Computed values

compound	space group	system	method	remark	result
V2O5	#2	6 GPa	SevenNet-0 (machine-learned potential)	-	maximum zone-centre vibrational frequency of the computational cell 886.3 cm-1
ZnGa2Te2Se2	#5	-	DFT (LDA)	-	maximum zone-centre vibrational frequency of the computational cell 240.3 cm-1
Cu2TaNbO6	#12	-	DFT-r2SCAN	-	maximum zone-centre vibrational frequency of the computational cell 907.0 cm-1; ΔH_mix relative to CuNbO3 (C2/m) and CuTaO3 (C2/m) 3.079 meV/atom
WAlSe3S	#38	-	DFT-r2SCAN	-	maximum zone-centre vibrational frequency of the computational cell 392.6 cm-1
CuScO2	#12	-	DFT-PBEsol	-	maximum zone-centre vibrational frequency of the computational cell 692.3 cm-1
In3Ga3S3Te2Se	#157	-	DFT (LDA)	-	maximum zone-centre vibrational frequency of the computational cell 284.3 cm-1; ΔH_mix relative to InGaSSe (P3m1) and InGaSTe (P3m1) -0.586 meV/atom
CsAlC2S5O	P1	-	DFT-r2SCAN	-	maximum zone-centre vibrational frequency of the computational cell 1329 cm-1; ΔH_mix relative to CsAlC2O6 (R-3) and CsAlC2S6 (R-3) 38.98 meV/atom
Mg2NbN3	C2/m	-	DFT-r2SCAN	-	maximum zone-centre vibrational frequency of the computational cell 705.7 cm-1
Cu2TeI6	R-3	-	r2SCAN+D3(BJ)	-	maximum zone-centre vibrational frequency of the computational cell 184.6 cm-1
Be4SeS3	Amm2	-	DFT-HSE06	-	maximum zone-centre vibrational frequency of the computational cell 620.0 cm-1; ΔH_mix relative to BeS (P42/mnm) and BeSe (P42/mnm) 11.46 meV/atom
CsRb4Cl5	#71	-	DFT-r2SCAN	-	maximum zone-centre vibrational frequency of the computational cell 151.6 cm-1
AcInTe2	#11	-	DFT-PBEsol	-	maximum zone-centre vibrational frequency of the computational cell 149.2 cm-1
Al2Si2O7	#12	-	r2SCAN+D3(BJ)-ATM	-	maximum zone-centre vibrational frequency of the computational cell 1281 cm-1
AlPt	#51	-	EAM (force field)	-	maximum zone-centre vibrational frequency of the computational cell 295.2 cm-1
FeRh2In	#166	biaxially strained by -1% in the (0001) plane	SevenNet-0 (machine-learned potential)	not the ground state	maximum zone-centre vibrational frequency of the computational cell 189.2 cm-1; E(ε) − E(0) 2.004 meV/atom; mean in-plane stress σ∥ (positive = tensile) -2.061 GPa
TaCo3	#69	-	DFT-HSE06	doubtful: the run may have ended in a false, metastable or unconverged electronic or spin state	maximum zone-centre vibrational frequency of the computational cell 275.8 cm-1